Calculated properties

Crystal & Space group & Functional & Result \\
\hline
Li$_3$SbSe$_4$ & P$\bar{4}$3m & HSE06 hybrid DFT & ΔE$_f$ -0.85 eV/atom \\
FeNi$_2$Si$_2$ & P$\bar{3}$m1 & r2SCAN meta-GGA & magnetization M 0.00 μ_B/atom \\